Q: What does r2SCAN+rVV10 give for Br6Ca5Sn (C2/m, No. 12)?
A: The density is 3.40 g/cm³, the energy above competing phases is 33 meV/atom and the cohesive energy is 3.84 eV/atom.

Q: What does r2SCAN+rVV10 give for Al3SbSe4 (P21/m, No. 11)?
A: The density is 4.00 g/cm³ and the cohesive energy is 3.90 eV/atom.

Q: What does r2SCAN give for BaO6Si2Sr (C2/c, No. 15)?
A: The density is 4.35 g/cm³, the energy above competing phases is 58 meV/atom and the cohesive energy is 6.22 eV/atom.

Q: What does r2SCAN give for CuF4Pb (I4/mcm, No. 140)?
A: The density is 6.53 g/cm³, the energy above competing phases is -2 meV/atom and the cohesive energy is 3.91 eV/atom.

Task: estimate the r2SCAN result for Ge3NiTb (Cmmm, No. 65).
Answer: density 8.10 g/cm³, energy above competing phases -10 meV/atom and states at Fermi level 0.25 per eV per atom

Task: estimate the r2SCAN+rVV10 result for RbS5SbY2 (P21/m, No. 11).
Answer: density 3.55 g/cm³ and cohesive energy 4.77 eV/atom

Q: What does r2SCAN give for Os2V (Pnma, No. 62)?
A: The density is 17.25 g/cm³, the energy above competing phases is 136 meV/atom, the cohesive energy is 7.06 eV/atom and the states at Fermi level is 1.00 per eV per atom.

Task: estimate the r2SCAN+rVV10 result for MnO3V (Cc, No. 9).
Answer: density 5.11 g/cm³, energy above competing phases 36 meV/atom and cohesive energy 5.80 eV/atom

Q: What does PBE give for N2NiW (Cmcm, No. 63)?
A: The density is 11.66 g/cm³, the energy above competing phases is 174 meV/atom, the cohesive energy is 6.03 eV/atom and the states at Fermi level is 0.21 per eV per atom.

Q: What does r2SCAN+rVV10 give for MgSe (P4332)?
A: The density is 2.02 g/cm³, the energy above competing phases is 509 meV/atom and the cohesive energy is 3.22 eV/atom.
When MgSe (phase not stated) is measured, the density is 4.21 g/cm³ and the cohesive energy is 662 kJ/mol (heats of formation).

Task: estimate the PBE+U result for Fe2Li2O11P3 (Cm, No. 8).
Answer: density 3.18 g/cm³

Q: What does r2SCAN give for Ni4ZnZr (F-43m, No. 216)?
A: The density is 8.60 g/cm³, the cohesive energy is 4.70 eV/atom and the states at Fermi level is 0.572 per eV per atom.

Q: What does r2SCAN give for Co3Mn2Th (P6/mmm, No. 191)?
A: The density is 9.46 g/cm³, the cohesive energy is 4.50 eV/atom and the states at Fermi level is 0.96 per eV per atom.

Q: What does r2SCAN give for NaBS2O8 (P222)?
A: The density is 2.62 g/cm³, the energy above competing phases is 78 meV/atom and the cohesive energy is 4.68 eV/atom.

Task: estimate the PBE result for manganese aluminum germanide (P4/nmm, No. 129).
Answer: density 6.44 g/cm³, energy above competing phases 48 meV/atom and cohesive energy 3.83 eV/atom
Experiment gives it a density of 5.65 g/cm³ (tetragonal).

Task: estimate the r2SCAN+rVV10 result for Al2NbO6Rb (P-31m, No. 162).
Answer: density 3.62 g/cm³, energy above competing phases 174 meV/atom and cohesive energy 6.11 eV/atom

Q: What does r2SCAN+rVV10 give for Ag2BeI4 (I-42m)?
A: The density is 5.13 g/cm³, the energy above competing phases is 15 meV/atom and the cohesive energy is 2.71 eV/atom.

Task: estimate the r2SCAN+rVV10 result for arsenic trioxide (C2, No. 5).
Answer: density 3.68 g/cm³ and cohesive energy 4.20 eV/atom
In the lab, As2O3 (arsenolite, Fd-3m) shows a density of 3.869 g/cm³ (298 K, X-ray cell volume). In the lab, As2O3 (arsenolite, Fd-3m) shows a cohesive energy of 4.1007 eV per atom (0 K).

Q: What does r2SCAN give for BiLaS3 (Pnma, No. 62)?
A: The density is 5.82 g/cm³, the energy above competing phases is 23 meV/atom and the cohesive energy is 4.47 eV/atom.

Q: What does r2SCAN give for AgF6V (R-3, No. 148)?
A: The density is 4.07 g/cm³, the energy above competing phases is -62 meV/atom and the cohesive energy is 4.16 eV/atom.

Q: What does r2SCAN give for Cu2Th (P6/mmm, No. 191)?
A: The density is 10.36 g/cm³, the cohesive energy is 4.76 eV/atom and the states at Fermi level is 0.61 per eV per atom.

Q: What does r2SCAN give for Li2HfVO4 (P-1)?
A: The density is 6.64 g/cm³, the energy above competing phases is 21 meV/atom and the cohesive energy is 6.01 eV/atom.

Q: What does r2SCAN give for H2InRb (I41/amd, No. 141)?
A: The density is 3.62 g/cm³, the energy above competing phases is 26 meV/atom and the cohesive energy is 2.17 eV/atom.

Q: What does r2SCAN+rVV10 give for FO4PbRe (P21, No. 4)?
A: The density is 7.78 g/cm³, the energy above competing phases is 15 meV/atom and the cohesive energy is 5.26 eV/atom.

Task: estimate the r2SCAN result for SrCa2(O2)3 (P63/mmc).
Answer: density 3.24 g/cm³, energy above competing phases 154 meV/atom and cohesive energy 4.54 eV/atom

Task: estimate the PBE result for CaRbS4U2 (R-3m, No. 166).
Answer: density 6.16 g/cm³, energy above competing phases 84 meV/atom, cohesive energy 4.93 eV/atom and states at Fermi level 1.25 per eV per atom

Task: estimate the r2SCAN+U result for F4LiMo (P2/m, No. 10).
Answer: density 4.05 g/cm³

Q: What does r2SCAN give for MoPd2 (Immm, No. 71)?
A: The density is 11.55 g/cm³, the energy above competing phases is -11 meV/atom, the cohesive energy is 4.69 eV/atom and the states at Fermi level is 0.67 per eV per atom.

Q: What does r2SCAN+U give for CoF6LiSc (P312, No. 149)?
A: The density is 3.70 g/cm³ and the energy above competing phases is 5 meV/atom.

Q: What does r2SCAN give for PSiZr4 (I422, No. 97)?
A: The density is 6.21 g/cm³, the energy above competing phases is 8 meV/atom, the cohesive energy is 6.14 eV/atom and the states at Fermi level is 0.34 per eV per atom.

Task: estimate the r2SCAN result for F11Ge2Tl3 (P-1, No. 2).
Answer: density 6.33 g/cm³, energy above competing phases 20 meV/atom and cohesive energy 3.94 eV/atom

Q: What does r2SCAN give for Fe11Li2N4Pd3 (Pmmm, No. 47)?
A: The density is 7.40 g/cm³, the cohesive energy is 4.50 eV/atom and the states at Fermi level is 0.333 per eV per atom.